Computed values

MS2 predicts that Cd3STe2 (Imm2) has a calculated energy gap of 0.80 eV.

DFT-r2SCAN gives CsZnTlF₄ (#107) (under uniaxial strain of +3% in the [001] direction) a mean atomic volume of 18.6 Å³/atom.

HSE06+D3 gives AuAsS₂ (#6) a mean atomic volume of 24.8 Å³/atom.

DFT-PBEsol predicts that ordered Sn₀.₅Ge₀.₂₅Si₀.₂₅ (#25) (remark: without LO-TO splitting) has a highest optical phonon frequency at Γ of 337 cm^-1.

rVV10 gives LaFClI (#160) ((0001) plane strained biaxially by -1.5%) a mean atomic volume of 27.2 Å³/atom.

PET-OMat-S (machine-learned potential) gives RuRh2Pt (I-4m2) an elastic tensor component C44 of 174.8 GPa, a Poisson's ratio (Voigt–Reuss–Hill average) of 0.266, a longitudinal acoustic velocity (polycrystalline average) of 5.545 km s⁻¹, a shear sound speed (polycrystalline) of 3.129 km s⁻¹ and a Debye temperature derived from elastic moduli of 426.8 K.

DFT-HSE06 predicts that YCo₂SiAs (#107) (lattice fixed to that of YCo₂SiP) has a net spin moment of 0.31 μB/atom.

PET-MAD-S 1.6 (machine-learned potential) gives CaMoN₂ (#194) (remark: without LO-TO splitting) a highest optical phonon frequency at Γ of 740 cm^-1.